DFT results

PBEsol run on lacunar spinel V4GeSe8, (001) facet, film thickness 5.0 Å finished: density of states within about 0.2 eV of the Fermi energy = 0.579 states/eV per atom, spin polarization near E_F = 18.26 %, largest local spin magnetic moment μ_spin = 0.852 μ_B
PBEsol run on Cr3Co, slab model of the (001) surface, ~8 Å thick ({110} of the parent cubic lattice), outermost Co replaced by Cu (remark: doubtful) finished: density of states within about 0.2 eV of the Fermi energy = 1.065 states/eV per atom, spin polarization near E_F = 31.68 %, largest local spin magnetic moment μ_spin = 1.997 μ_B